Within DFT (PBEsol), randomly placed Cl atoms on Mo sites in Mo [Im-3m] (3.0 per 100 lattice sites) is found to have a mass per unit volume of 10.3 g cm⁻³ and a volume change relative to the perfect crystal with the same number of lattice sites (uncertainty at least 0.5 percentage points) of -0.1 %.